Calculated properties

With DFT-PBEsol, we obtain for orthorhombic Al₂Ga₂InSb₅ (#44) a mean electron mass of 0.03 electron masses.
Calculations on a neutral Cl vacancy in Cs2TlMnCl6 (Fm-3m) (40-atom cell) with HSE12s yield a net spin moment of the cell of 17 μB and a largest spin moment on one atom of 4.484 μB.
With MACE-MPA-0 (machine-learned potential), we obtain for Ti2W2C3 (C2/m) (remark: without LO-TO splitting) a top optical phonon of 681 cm⁻¹.
With DFT-PBEsol, we obtain for the neutral Pd vacancy (site 1 of 4) in triclinic Bi₂Pd₅ (#2) (simulation box of 28 atoms) a density of states within about 0.4 eV of the Fermi level of 0.510 states/eV per atom.
Calculations on a film with its surfaces parallel to the (001) planes of CrPd₄ (~8 Å thick) with DFT-r2SCAN (remark: not the ground state) yield a net moment of 0.71 μB per atom.
With DFT-r2SCAN, we obtain for Rb-site Ba in tetragonal Br₂F₄Rb₂Se (#139) (1/8 substitution) a substitution energy of -2.45 eV.
With DFT-r2SCAN, we obtain for the neutral Se vacancy in monoclinic HgIn₄SeTe₂ (#10) (simulation box of 32 atoms) a density of states within about 0.4 eV of the Fermi level of 0.338 states/eV per atom.
Calculations on the (110) surface of Cu2GeSe3 (Cmc21) (11.7 Å film) with DFT-PBEsol yield an ionization potential of 4.96 eV.